Simulation summary

| Compound | Space group | System | Theory | Remark | Result |
|---|---|---|---|---|---|
| Ta3V3RhNi | R3 | - | PET-OMat-S (machine-learned potential) | - | atomic volume 15 Å³ per atom |
| Cr3Si-type Ti3Pt | - | - | MS1 | - | DOS near EF (about ±0.4 eV) 1.190 states/eV per atom |
| Sc4SbTe3 | Cmmm, #65 | - | DFT (r2SCAN) | - | a-axis length 8.342 angstrom; b lattice parameter 11.78 angstrom; lattice parameter c 4.162 angstrom |
| intermetallic Sr3Mg3Ga8 | C2/m, #12 | neutral V_Sr defect (site 1 of 2), 28-atom host supercell, chemical potentials taken from the elemental phases | DFT (LDA) | doubtful: it includes the strain energy of another functional's geometry | ΔEf 3.1 eV |
| La3MnInS7 (lanthanum manganese indium sulfide) | P63, #173 | - | DFT (r2SCAN) | not the ground state | formation enthalpy -2.0 eV atom⁻¹ |
| BiSbSe3 | Pmn21, #31 | ultrathin sheet, 3L | DFT (LDA) | - | cleavage energy Ecl 0.4 J m⁻² |
| intermetallic Cu13Zn3 | P-6m2, #187 | Ga_Zn defect (site 1 of 2), on 1 of 9 sublattice sites | DFT (r2SCAN) | - | a-axis length 5.104 angstrom; lattice parameter c 8.369 angstrom; ⟨dNN⟩ (dopant site, 12-fold coordination) 2.565 angstrom; volume change per atom 0.149 % |
| In6TeS3Se2 | P3m1, #156 | - | vdW-DF-cx | - | theoretical gap between the highest occupied and lowest unoccupied levels 0.038 eV |
| Cu4Co2SiGeO10 | Cm, #8 | - | DFT (r2SCAN) | doubtful | energy of mixing ΔE_mix (reference states: Cu2CoSiO5 and Cu2CoGeO5, both in space group C2/m) 1.443 meV per atom |
| MnCo2Ge | Fm-3m | Cr substituting for Mn, 25% Cr | hybrid DFT (HSE06) | - | DOS near EF (about ±0.4 eV) 0.301 states/eV per atom; spin polarization near the Fermi level 25.94 %; M_tot per cell 19.26 μB; maximum site-projected spin moment 3.557 μB |
| Ag3AsS4 | I-42m | (100) surface, 14.1 Å film | DFT (r2SCAN) | - | theoretical band gap 1.1 eV |
| InAlB2P4 | Pmm2 | neutral Al-on-P antisite (site 2 of 3), 32-atom cell, from the pure elements | DFT (r2SCAN) | - | ΔEf 1.3 eV |
| SrYPb6 | Fm-3m | Sn substituting for Pb, 1 in 24 | DFT (PBEsol) | - | energy of substitution -0.1 eV |
| ZrCo4Ge6 (zirconium cobalt germanide) | I-42m, #121 | - | r2SCAN+rVV10 | - | atomic volume 15 Å³ per atom |
| intermetallic Ti5Au2Al | I4/mmm, #139 | (100)-oriented surface, thickness t = 10.0 Å | HSEsol | doubtful: it includes the strain energy of another functional's geometry | surface energy 2.0 J m⁻² |
| Mg3Cd3S4Te2 | P3m1, #156 | Sb_Te defect (next to 3 Cd and 1 Mg), on 1 of 8 sublattice sites | PBEsol+D3(BJ) | doubtful: it includes the strain energy of another functional's geometry | energy of substitution 1.3 eV |
| La6CO5 | C2/m | (010) surface, 16.4 Å film | DFT (r2SCAN) | - | E_vac − EF 2.7 eV |
| intermetallic Mn2FeCo | I4/mmm, #139 | (100)-oriented surface, thickness t = 6.9 Å | MEAM (force field) | - | surface energy 1.9 J m⁻² |
| In5N2As3 | Cm, #8 | C_N defect, on 1 of 6 sublattice sites | hybrid DFT (HSE06) | - | energy of substitution 2.0 eV |
| Cs2Al2P2S | C2/m, #12 | - | DFT (PBEsol) | - | formation enthalpy -0.8 eV atom⁻¹ |
| Pt2ZnSi2 (platinum zinc silicide) | C2/m, #12 | (110)-oriented surface, thickness t = 12.4 Å | optB88-vdW | doubtful: the cells may differ in a second way, such as a distortion that only some of them made, so their differences needn't come from the stated change | E_vac − EF 4.9 eV |
| PtSe (platinum selenide) | P42/m, #84 | - | hybrid DFT (HSE06) | - | theoretical smallest direct gap 1.152 eV |
| FeCo2Ni | P4mm | (110) surface, 7.0 Å film | DFT (PBEsol) | - | total magnetic moment per atom 1.7 Bohr magnetons per atom |
| HfMoN2 (hafnium molybdenum nitride) | Pnma, #62 | - | vdW-DF2 | - | DOS near EF (about ±0.4 eV) 0.278 states/eV per atom |